Simulation summary

Crystal & System & Method & Remark & Result \\
\hline
amorphous SiO2 with 4.1×10¹⁴ OH/cm² & reaction O-[C3H9Si]* + Ir(MeCp)(chd) → O-Ir(chd)* + [C3H9Si]MeCp (Ir(MeCp)(chd) = (1,3-cyclohexadiene)(methylcyclopentadienyl)iridium) at a full inhibitor layer of (dimethylamino)trimethylsilane (bound by SiMe3(NMe2) + H* → SiC3H9* + C2H7N; 2.8 per nm²), less one molecule per cell,, cell footprint 1.45 nm² & rev-vdW-DF2//r2SCAN+rVV10 & not checked against measurements; from a constrained structure, not a true saddle; one patch of a glass that a learned potential made; the slab has a lower form & transition-state energy (relative to the separated reactants) 2.81 eV; activation barrier (from the adsorbed state) 3.44 eV \\
bare Ru(0001) slab & reaction C8H17S* + H2 → OctSH + H* at a full inhibitor layer of 1-octanethiol (bound by OctSH → C8H17S* + ½ H2; 5.7 per nm²), 10 Pa gas pressure, 1.57 nm² cell & transition-state theory on r2SCAN+rVV10 & this method missed its lab check on layers' densities and losses; a lower path may exist & log10 of the reverse rate constant in s⁻¹ (250 °C) 11.4; log10 of the reaction probability per collision (250 °C) -22.3 \\
amorphous HfO2 with 6.7 OH per nm², carrying the product of Ru(tmm)(CO)3 → Ru(tmm)(CO)2* + CO & H2 adsorbed, 10 Pa gas pressure, 1.19 nm² cell & transition-state theory on HSE06-D3(BJ)//r2SCAN+rVV10 & not checked against measurements; one patch of a glass that a learned potential made & log10 of the equilibrium fractional coverage by the intact molecule, ignoring reactions (250 °C) -7.1 \\
clean TiN(100) & reaction RuCpEt(CO)2 → Ru(C5H5)(CO)2* + Et* (RuCpEt(CO)2 = dicarbonyl(cyclopentadienyl)(ethyl)ruthenium) at a full inhibitor layer of butanethiol (bound by BuSH → C4H9S* + ½ H2; 5.6 per nm²), 10 Pa gas pressure, 1.78 nm² cell & transition-state theory on rev-vdW-DF2//r2SCAN+rVV10 & not checked against measurements; from a constrained structure, not a true saddle; its electronic state is in doubt; the reference layer relaxed to a lower form; with estimated vibrations & log10 of the rate constant of the reaction from the adsorbed state in s⁻¹ (250 °C) -41.2 \\
(2×1) oxygen-covered W(110) surface (½ ML in threefold sites) & MoCl5 adsorbed on a full inhibitor layer of (dimethylamino)trimethylsilane (bound by SiMe3(NMe2) → SiC3H9* + C2H6N*; 1.2 per nm²), less one molecule per cell,, cell footprint 1.70 nm² & transition-state theory on r2SCAN+rVV10 & not checked against measurements; with estimated vibrations & Arrhenius activation energy of molecular desorption (400 °C) 3.61 eV; log10 of the prefactor of molecular desorption in s⁻¹ (400 °C) 17.6; log10 of the rate constant of molecular desorption in s⁻¹ (250 °C) -17.2; log10 of the rate constant of molecular desorption in s⁻¹ (400 °C) -9.4; log10 of the rate constant of molecular desorption in s⁻¹ (550 °C) -4.5 \\
bare Cu(111) slab & reaction HfCp(NMe2)3 → C11H22HfN3* + H* (by C-H scission; HfCp(NMe2)3 = (cyclopentadienyl)tris(dimethylamido)hafnium) at a full inhibitor layer of thiophene (bound by thiophene → C4H3S* + ½ H2; 4.7 per nm²), 10 Pa gas pressure, 1.48 nm² cell & transition-state theory on optB88-vdW//r2SCAN+rVV10 & not checked against measurements; a product has no bond to the surface, and might desorb; with estimated vibrations & log10 of the reverse rate constant in s⁻¹ (250 °C) 5.8 \\
hydroxylated (0001) face of hexagonal La2O3 at an areal OH density of 10.0 nm⁻² & reaction MoF6 → MoF5* + F*, cell footprint 1.20 nm² & r2SCAN+rVV10 & other bonds change too; the slab has a lower form; the surface has many forms, and lower ones may exist & Mo-O distance at the transition state (a bond that the reaction forms) 1.75 Å; F-La distance at the transition state (a bond that the reaction forms) 3.56 Å; Mo-F distance at the transition state (a bond that the reaction breaks) 2.44 Å; lower bound on the transition state's imaginary frequency 123 cm-1; zero-point correction to the transition-state energy (relative to the separated reactants) 0.06 eV \\